Calculated properties

r2SCAN on HSE06 geometries predicts that Hf on Al's site next to Hf on Al's site in wurtzite AlN (P63mc) (charge -1, spin 1/2, about Cs symmetry, nucleus: N with 2 Al at 1.77 to 1.83 Å and 2 Hf at 2.09 Å, 2.09 Å from the atom with the most spin) (remark: the sign means little, as η is near 1) has a quadrupole coupling eQVzz/h of ¹⁴N of -0.72 MHz.